Simulation summary

formula & space group & system & method & remark & result \\
\hline
ZrTiZn4 & F-43m & - & r2SCAN & - & E$_{form}$ -0.3 eV/atom \\
MgScTiS4 & Imma & - & r2SCAN & the magnetic order is undecided & net magnetization 0.1 Bohr magnetons per atom \\
Co$_{2}$Zn$_{3}$ & P4$_{1}$32, No. 213 & - & r2SCAN & - & modulus of rigidity 61 GPa; Young's modulus 159 GPa \\
Fe$_{2}$AlO$_{4}$ & Imma, No. 74 & - & r²SCAN+U & - & bulk modulus 204 GPa \\
AlSiNSeF$_{2}$ & Cmcm, No. 63 & - & r²SCAN+rVV10 & - & density 3.69 g cm⁻³; decomposition energy (negative if stable) 322 meV/atom; cohesive energy per atom 4.98 eV/atom; Fermi-level density of states 0.08 per eV per atom \\
Tl$_{2}$NiGeO$_{5}$ & P$\bar{1}$, No. 2 & - & r²SCAN+U & - & E$_{form}$ -1.3 eV/atom \\
Fe$_{4}$CoB$_{3}$ & I4/mcm, No. 140 & (110) surface & PBEsol & - & specific surface energy 3.3 J/m^2 \\
Cu2GeSb2S6 & Cc & no spin & optB86b-vdW & - & E$_{form}$ -0.3 eV/atom \\
RuTaO$_{5}$ & P2$_{1}$/c, No. 14 & - & r2SCAN & - & density 7.57 g cm⁻³; cohesive energy per atom 6.10 eV/atom \\
Li$_{2}$Sc$_{3}$P$_{3}$S & R3m, No. 160 & - & r2SCAN & - & density 2.85 g cm⁻³; decomposition energy (negative if stable) 84 meV/atom; Fermi-level density of states 0.07 per eV per atom \\
ZnBeS$_{2}$ & R3m, No. 160 & - & r2SCAN & - & bulk modulus 86 GPa \\
CoScZrO5 & P-1 & - & r²SCAN+U & - & net magnetization 0.0 Bohr magnetons per atom \\
Fe$_{3}$Co$_{4}$Zn & P4/mbm, No. 127 & - & r2SCAN & - & density 8.48 g cm⁻³; decomposition energy (negative if stable) 24 meV/atom; cohesive energy per atom 4.45 eV/atom; Fermi-level density of states 0.24 per eV per atom \\
Mg3TiO5 & R-3m & - & r²SCAN+rVV10 & - & mean atomic volume 10 Å3/atom \\
La$_{7}$B & P$\bar{3}$1m, No. 162 & - & r2SCAN & - & mean atomic volume 34 Å3/atom \\
Mg$_{3}$NBr & R3m, No. 160 & - & r2SCAN & - & net magnetization 0.0 Bohr magnetons per atom \\